Simulation summary

With DFT (PBEsol), we obtain for zinc blende BP an electron band mass of 0.31 m0. Measurements on it find an electron mass of 0.67 m_e (zincblende, 300 K).
With PBEsol+D3, we obtain for Li<sub>3</sub>Sb (Fm-3m, no. 225) (under uniaxial strain of +1.6% in the [110] direction) an electron band mass of 0.36 m0.